DFT results

HSE06 gives Fe<sub>3</sub>RuGa<sub>2</sub> (P1) (remark: doubtful: it includes the strain energy of another functional's geometry) an excess enthalpy over a mechanical mixture of Cmcm Fe<sub>2</sub>Ga and Cmcm Ru<sub>2</sub>Ga of -61.31 meV/atom.